Computed values

HSE06 predicts that the (1 0 0) YB2C surface (Pbam, no. 55) (thickness t = 13.4 Å) has a calculated band-gap energy of 0.0 eV.